The (10-2) surface of PrIO5 (C2/c) was studied in r²SCAN, where its surface formation energy equals 0.72 J m⁻².

The (10-14) face of KLuO2 (R-3m, rhombohedral) was studied in r2SCAN+rVV10, where its surface formation energy equals 0.86 J m⁻².

The (11-1) surface of Ba8In6O17 (C2/m) was studied in r²SCAN (remark: perhaps lowered by a distortion), where its surface formation energy equals 0.70 J m⁻².

The (0001) face of In3Se4 (R-3m, rhombohedral) was studied in r2SCAN+rVV10, where its surface formation energy equals 0.13 J m⁻².

Within r²SCAN, the (0001) face of TlScTe2 (R-3m, rhombohedral) is found to have a surface formation energy of 0.20 J m⁻².

The (312) surface of Mg7Tl5 (Cmmm) was studied in r²SCAN, where its surface formation energy equals 0.44 J m⁻².

The (100) face of Y(SeH)2Br (P2_1/m, monoclinic) was studied in r²SCAN, where its surface formation energy equals 0.05 J m⁻².

The (111) face of Th2Ir6B (Fm-3m, cubic) was studied in r²SCAN, where its surface formation energy equals 1.96 J m⁻².

The (100) face of Ba3SnO4 (Pnma, orthorhombic) was studied in r²SCAN (remark: may be polar), where its surface formation energy equals 0.62 J m⁻².

Within r²SCAN, the (20-1) face of PdAuO2 (C2/m, monoclinic) is found to have a surface formation energy of 0.63 J m⁻².

Within r²SCAN, the (001) surface of Cd2Ge2AsP3 (C2) is found to have a surface formation energy of 0.75 J m⁻².

Within r²SCAN, the (111) face of MnSn15O32 (Fmmm, orthorhombic) is found to have a surface formation energy of 1.75 J m⁻².

Within r²SCAN, the (101) face of Ta2NbB2 (P4/mbm, tetragonal) is found to have a surface formation energy of 3.53 J m⁻².

The (001) face of Sm2ErGa2 (P4/mbm, tetragonal) was studied in r²SCAN, where its surface formation energy equals 1.28 J m⁻².

Within RPBE, the (110) face of FeCo4Al3 (P4/mmm, tetragonal) is found to have a surface formation energy of 1.98 J m⁻².

The (103) face of FeNi3Be2 (P4/mmm, tetragonal) was studied in r²SCAN, where its surface formation energy equals 2.50 J m⁻².

The (105) face of Hf2ZrGeO8 (I-42m, tetragonal) was studied in r²SCAN, where its surface formation energy equals 1.62 J m⁻².

The (102) face of Ga2SiTe (I-42d, tetragonal) was studied in r²SCAN, where its surface formation energy equals 0.72 J m⁻².

Within r²SCAN, the (20-1) face of U2Pt3Al (C2/m, monoclinic) is found to have a surface formation energy of 1.41 J m⁻².

Within r²SCAN, the (10-11) face of NaBa3TaO6 (R-3c, rhombohedral) is found to have a surface formation energy of 0.98 J m⁻².

Within r²SCAN, the (0001) face of LaScCu4 (P6/mmm, hexagonal) is found to have a surface formation energy of 1.23 J m⁻².

Within r²SCAN, the (100) face of Th2Al2C3 (Pnnm, orthorhombic) is found to have a surface formation energy of 1.57 J m⁻².

Within r²SCAN, the (11-1) face of RuRh16Pt7 (Cm, monoclinic) is found to have a surface formation energy of 2.50 J m⁻².

The (110) face of BaPdS2 (Cmcm, orthorhombic) was studied in r²SCAN, where its surface formation energy equals 0.40 J m⁻².